Calculated properties

formula & space group & case & method & mean outward shift of the defect site's first shell of neighbours [Å] & largest shift of a host atom [Å] \\
\hline
MgCN2 & R-3m & neutral Mg vacancy, 32-atom cell & DFT (r2SCAN) & 0.158 & 0.167 \\
Cd$_2$SSe & P$\bar{4}$m2, tetragonal & neutral vacancy on the sulfur sublattice (V$_{S}$), biaxial ε$_∥$ = +3% on (001), 32 atoms/cell & DFT-PBEsol & -0.219 & 0.681 \\
indium aluminum phosphide (In$_5$Al$_3$P$_8$) & R3m, rhombohedral & neutral vacancy on the indium sublattice (V$_{In}$) (site 3 of 5), calculated in a cell of 48 atoms & DFT-PBEsol & -0.358 & 0.405 \\
ScAlN2 & R3m & neutral Sc vacancy, 28-atom cell & DFT (r2SCAN) & 0.097 & 0.249 \\
In4Ga3As7 & P1 & neutral In-on-Ga antisite (site 2 of 2), 28-atom cell & DFT-PBEsol & 0.127 & 0.133 \\
CeLaSb2Te2 & P4mm & neutral Te vacancy (next to 4 Ce and 1 La), 24-atom cell & DFT-PBEsol & 0.088 & 0.091 \\
In$_2$Al$_2$As$_3$Sb & R3m, rhombohedral & neutral aluminum antisite on the antimony site (Al$_{Sb}$), calculated in a cell of 32 atoms & DFT-PBEsol & -0.106 & 0.211 \\
In$_2$Al$_2$As$_3$P & Fmm2, orthorhombic & neutral phosphorus antisite on the aluminum site (P$_{Al}$), calculated in a cell of 40 atoms & DFT-PBE & 0.037 & 0.143 \\